Calculated properties

1. RuF adsorbed on Ru(0001) already carrying 3.9 O adatoms per square nanometre, slab cell with a surface area of 1.02 nm²: r2SCAN+rVV10//rev-vdW-DF2 (remark: the same calculation in rev-vdW-DF2 missed its lab check on clean surfaces) formation energy (against Ru(s), HF(g) and H2(g)) 0.97 eV, change in adsorption energy from the clean surface (positive if weaker) 0.79 eV
2. Al_Ga defect near the interface between amorphous Al2O3 and the amorphous InGa3Zn2O8 beneath it, 0.3 Å into the amorphous InGa3Zn2O8 from interface 1, at a site bonded to 4 O, Fermi level at the VBM of amorphous InGa3Zn2O8, against fcc Al and α-Ga: HISS (remark: one site in one model; a hybrid's energy for a metal is a doubtful reference; not checked against measurements) formation energy (charge 0) -2.87 eV